{"compound": "intermetallic Co5Pt3Ni6", "space_group": "No. 156", "system": "Zn_Ni defect (site 1 of 6), 16.7% Zn", "method": "HSE", "remark": "doubtful: the cell isn't fully relaxed", "density of states N(E) averaged over approximately E_F ± 0.4 eV [states/eV per atom]": 0.408, "spin polarisation near the Fermi level [%]": -35.81, "total magnetization of the cell [Bohr magnetons]": 15.2, "largest atomic spin magnetic moment [Bohr magnetons]": 2.293}